Calculated properties

[r²SCAN] GdNiIn2 (Cmcm): heat of formation = -0.51 eV atom⁻¹
[r²SCAN+rVV10] BiCuPd2O6 (Cmmm): heat of formation = -0.76 eV atom⁻¹
[r²SCAN+rVV10] TlPb2Te4 (P-3m1): heat of formation = -0.32 eV atom⁻¹
[r²SCAN] ScIrAl (Pnma): heat of formation = -1.04 eV atom⁻¹
[r²SCAN+rVV10] Ta2WSe (P4/nmm): heat of formation = -0.38 eV atom⁻¹
[r²SCAN+rVV10] HgBrCl (Pnma): heat of formation = -0.68 eV atom⁻¹
[r²SCAN] LiScSiO4 (Cmcm): heat of formation = -3.19 eV atom⁻¹
[r²SCAN] CeInGaH (P3m1): heat of formation = -0.51 eV atom⁻¹